Calculated properties

- CoRhFe₂ (space group #63), +3% biaxial strain parallel to (001), zero out-of-plane strain: GGA-PBE net moment 2.2 μB per atom
- HgSnSeTe (space group #6): rVV10 volume 29 Å³ per atom
- ordered Mg₀.₃₇₅Zn₀.₆₂₅O (space group #156), P3m1 site ordering, fraction of unlike pairs = 12%: GGA-PBEsol theoretical smallest direct gap 1.093 eV
- SnPbCSe (space group #160), pressurized to 2 GPa: GLLB-SC mean electron mass 0.42 electron masses